DFT results

Task: estimate the LAK on r²SCAN geometries result for an In atom (bonded to 6 O; 2.81 Å from the defect) at interstitial H (charge -1; as H on metal; nearest metals Ga at 1.6 Å, In at 2.5 Å, In at 2.8 Å, In at 3.1 Å and Ga at 3.2 Å) in InGaZnO4 with an amorphous structure (remark: such values missed their lab check, which had only other elements; a learned potential made the glass; usually not the lowest form at this charge).
Answer: ¹¹⁵In nuclear quadrupole coupling constant (C_Q) 169 MHz

Task: estimate the r2SCAN result for an In atom (bonded to 5 O at 2.03 to 2.23 Å) in amorphous In-Ga-Zn oxide (In:Ga:Zn = 2:1:2) (defect-free, quenched sample 4) (remark: such values missed their lab check, which had only other elements; a learned potential made the glass).
Answer: ¹¹⁵In nuclear quadrupole coupling constant (C_Q) -159 MHz and ηQ 0.37

Task: estimate the LAK on r²SCAN geometries result for an In atom (bonded to 5 O; 3.99 Å from the defect) at an O vacancy (charge 0; the missing O was bonded to 3 In; nearest metals In at 1.7 Å, In at 2.0 Å, In at 2.6 Å, Zn at 3.3 Å and In at 3.6 Å) in amorphous InGaZnO_x (In/Ga/Zn molar ratio 3/1/1) (remark: such values missed their lab check, which had only other elements; a learned potential made the glass).
Answer: ¹¹⁵In nuclear quadrupole coupling constant (C_Q) 212 MHz

Q: What does LAK on r²SCAN geometries give for an In atom (bonded to 5 O; 3.90 Å from the defect) at an O vacancy holding one H (charge +1; as H on metal; the missing O was bonded to 1 In and 3 Ga; nearest metals Ga at 1.8 Å, In at 2.0 Å, Ga at 2.5 Å, Ga at 2.7 Å and Ga at 3.0 Å) in amorphous InGaO_x (In/Ga = 1/1) (remark: such values missed their lab check, which had only other elements; a learned potential made the glass)?
A: The ¹¹⁵In nuclear quadrupole coupling constant (C_Q) is 176 MHz.

Q: What does HSE06 on r²SCAN geometries give for an In atom (with a share of the trapped electrons; neighbours O at 2.05, 2.18 and 2.22 Å; nearest metal In at 2.95 Å; 3.88 Å from the defect) at interstitial H (charge -1; as a hydroxyl; nearest metals In at 2.6 Å, In at 2.6 Å, Zn at 2.7 Å, In at 2.7 Å and In at 2.9 Å) in amorphous InZnO_x (In/Zn = 1/1) (remark: such values missed their lab check, which had only other elements; a learned potential made the glass; it may ionize in a larger cell; metals trap two of the electrons, and in HSE06 such forms are almost never as stable as charge +1)?
A: The ¹¹⁵In nuclear quadrupole coupling constant (C_Q) is 258 MHz and the ηQ is 0.60.

Task: estimate the r2SCAN result for an In atom (with a share of the trapped electrons; neighbours O at 2.14, 2.18, 2.22, 2.23 and 2.40 Å; nearest metal Ga at 3.06 Å; 1.94 Å from the defect) at an O vacancy (charge 0; the missing O was bonded to 2 In, 1 Ga and 1 Zn; nearest metals Ga at 1.5 Å, In at 1.9 Å, Zn at 2.0 Å, In at 2.6 Å and Ga at 3.0 Å) in amorphous In-Ga-Zn oxide (In:Ga:Zn = 3:1:2) (remark: such values missed their lab check, which had only other elements; a learned potential made the glass).
Answer: ¹¹⁵In nuclear quadrupole coupling constant (C_Q) 148 MHz and ηQ 0.29

Task: estimate the r2SCAN result for an In atom (bonded to 6 O; 3.93 Å from the defect) at interstitial H (charge +1; as a hydroxyl; nearest metals Ga at 2.4 Å, In at 2.7 Å, In at 2.7 Å, Ga at 2.9 Å and Ga at 3.1 Å) in amorphous InGaZnO_x (In/Ga/Zn molar ratio 4/1/1) (remark: such values missed their lab check, which had only other elements; a learned potential made the glass; the sign means little, as η is near 1).
Answer: ¹¹⁵In nuclear quadrupole coupling constant (C_Q) 146 MHz and ηQ 0.93

Q: What does HSE06 on r²SCAN geometries give for an In atom (neighbours O at 2.04, 2.11, 2.13, 2.16, 2.17 and 2.54 Å; nearest metal Zn at 3.16 Å; 3.64 Å from the defect) at an O vacancy (charge +2; the missing O was bonded to 1 In and 2 Ga; nearest metals Ga at 2.3 Å, In at 2.5 Å, Ga at 2.6 Å, In at 3.1 Å and In at 3.6 Å) in amorphous In-Ga-Zn oxide (In:Ga:Zn = 2:1:1) (remark: such values missed their lab check, which had only other elements; a learned potential made the glass)?
A: The ¹¹⁵In nuclear quadrupole coupling constant (C_Q) is 261 MHz and the ηQ is 0.63.